Task: estimate the ωB97M-V//ωB97X-D3(BJ) result for the gas-phase dissociation BMe2(NSi2H6)⁻ → BMe(NSi2H6)⁻ (rearranged) + CH3 (remark: not checked against measurements; the ion is at best metastable).
Answer: ΔE_diss(0 K) 1.42 eV

Q: What does r2SCAN give for regular Hf-O bonding site near the all-amorphous interface of HfO2 on In3GaZn2O8 (1.7 Å into the amorphous HfO2 from interface 1, total charge 0, reaction: among the atoms of Hf-O + H2, a step that breaks Zn-O and H-H and forms In-H, Zn-O and O-H) (remark: one path at one site in one model; a more direct path may be much lower; not checked against measurements)?
A: The TS energy referenced to the separated reactants, neutral site and gas-phase H2 is 0.59 eV.

Task: estimate the HSE06 result for oxygen vacancy with 2 incorporated hydrogen atoms near the interface of amorphous Al2O3 on amorphous InGaZnO4 (a-Al2O3 side of interface 1, d = 5.1 Å) (remark: one site in one model; a nearby site is lower; a lower state of another sort isn't counted; a lower structure may be missing; the passivant doesn't stay bonded at the defect; not checked against measurements).
Answer: E_reaction (passivation, H2 reservoir) at EF = E_midgap of amorphous InGaZnO4, negative for exothermic -2.80 eV

Task: estimate the binary-encounter-Bethe (BEB) theory on Hartree-Fock orbitals with an ωB97M-V threshold result for gaseous GeCl(NH2) (name: amidochlorogermanium) (remark: not checked against measurements).
Answer: 70 eV total electron ionisation (EI) cross-section 9.13 Å², 100 eV total electron ionisation (EI) cross-section 8.68 Å², 200 eV total electron ionisation (EI) cross-section 6.66 Å², 500 eV total electron ionisation (EI) cross-section 3.80 Å² and 1000 eV total electron ionisation (EI) cross-section 2.27 Å²

Q: What does scalar-relativistic r2SCAN give for an isolated pair of neutral Mg and Pt atoms (lowest electronic state found, positive if the Pt end is positive)?
A: The dipole moment at a separation of 0.6 Å is 0.58 D, the dipole moment at a separation of 0.7 Å is -0.79 D, the dipole moment at a separation of 0.8 Å is -0.61 D, the dipole moment at a separation of 0.9 Å is 1.87 D, the dipole moment at a separation of 1 Å is 2.38 D and the dipole moment at a separation of 1.1 Å is -2.20 D.

Q: What does LAK give for SrPdTl2 [Cmcm] (r2SCAN structure, axes a < c < b)?
A: The vF (Fermi-surface average) is 6.69 ×10⁵ m/s.

Q: What does HSE06 on r2SCAN geometries give for an O atom (bonded to 2 Ga and 2 Zn at 1.88 to 2.12 Å) in amorphous InGaZnO_x (In/Ga/Zn molar ratio 2/3/1) (defect-free, melt-quenched sample 1) (remark: such values missed their lab check; a learned potential made the glass)?
A: The oxygen-17 quadrupolar coupling C_Q is -3.17 MHz.

Task: estimate the transition-state theory with Eckart tunneling on PW6B95-D3(BJ)//ωB97X-D3(BJ) result for the vapor-phase oxidative addition (OA) step Ru(CH2CHCHCH2)(CO)2 + SiH2Cl2 → RuH(CH2CHCHCH2)(SiHCl2)(CO)2 (remark: the same calculation in ωB97M-V missed its lab check on rates; a far lower saddle may exist; may be far slower at low pressure).
Answer: log10 k_HPL at 100 °C (k in cm³/molecule/s) -19.0, log10 k_HPL at 200 °C (k in cm³/molecule/s) -18.2, log10 k_HPL at 300 °C (k in cm³/molecule/s) -17.6 and log10 k_HPL at 400 °C (k in cm³/molecule/s) -17.2

Task: estimate the TASK result for V_O defect in the interface region of a-Al2O3 on a-SiO2 (layer: amorphous Al2O3, distance from interface 2: 2.1 Å, bonded atoms: 3 Al) (remark: one site in one model; includes a wider rearrangement of the stack; not converged with the cell's size; a lower structure may be missing; the same calculation in HSE06 missed its lab check).
Answer: effective correlation energy U (negative for negative-U behavior), charge state +1 -2.02 eV

Q: What does HSE06 on r2SCAN geometries give for an O atom (bonded to 1 In and 2 Zn at 1.87 to 2.07 Å) in amorphous InGaZnO4 cooled from the melt at 3 K/ps (defect-free, melt-quenched sample 1) (remark: such values missed their lab check; a learned potential made the glass)?
A: The oxygen-17 quadrupolar coupling C_Q is 3.68 MHz.

Q: What does PBEsol on HSE06 geometries give for F_i–Au_Si in diamond cubic silicon (charge -1, spin 1/2, about Cs symmetry, nucleus: Si with 3 Si at 2.32 to 2.36 Å and 1 Au at 2.43 Å, with the most spin) (remark: a mean over unlike nuclei or directions; sensitive to the k-mesh)?
A: The atomic spin population (Voronoi partitioning) is 0.168 electrons.

Q: What does r2SCAN on r2SCAN+rVV10 geometries give for intact adsorbed tricarbonyl(1,3-cyclohexadiene)ruthenium on bare Ru(0001) (coverage 0.99 per nm²) (remark: at best metastable, as a reacted form is lower)?
A: The work function (WF) of the surface with the adsorbed species is 4.17 eV.

Task: estimate the r2SCAN ΔSCF on r2SCAN+rVV10 geometries result for an O atom (bonded to Mo) of intact adsorbed MoOCl4 on dried amorphous SiO2, with strained, exposed Si and 1.4 free OH per nm² (coverage 0.69 per nm²) (remark: not checked against measurements; one small patch, and a learned potential made the glass; the surface is metastable, as it has a lower form; at best metastable, as a reacted form is lower; less sure, as electrons probably drifted into a level that the hole pulls down).
Answer: O 1s BE shift (reference: O attached to Mo in MoOCl4 vapor) -0.57 eV and screening term in ΔEB(O 1s) relative to Mo-bound O in MoOCl4(g) -0.96 eV

Task: estimate the harmonic transition-state theory on RPBE//rev-vdW-DF2 result for the reaction Al(N(CH3)2)2Cl* → Al(N(CH3)2)Cl* + N(CH3)2* on Al/Rh-terminated RhAl(110).
Answer: log10 of the rate constant of the forward reaction in s⁻¹ at 200 °C 6.7, log10 of the rate constant of the forward reaction in s⁻¹ at 300 °C 7.9, log10 of the rate constant of the forward reaction in s⁻¹ at 400 °C 8.8, log10 of the reverse reaction rate per site in s⁻¹ at unit coverages and 300 °C 8.2 and reactive sticking coefficient at 300 °C (log10) -2.7

Q: What does r2SCAN-D4//ωB97X-D3(BJ) give for dissociative ionization of gaseous Ru(CO)3(OH2) by electron impact to give Ru(CO)2(OH2) + CO⁺ + 2 e⁻ (remark: not checked against measurements)?
A: The Eth (thermochemical, 0 K) is 15.66 eV.

Q: What does LAK + defect scattering theory give for the point defect W_Si in titanium disilicide [Cmcm] (4c Si position, closest atom Si at 2.51 Å) (remark: not checked against measurements)?
A: The orientationally averaged specific residual resistivity (dilute limit) is 92.9 μΩ cm per at.%.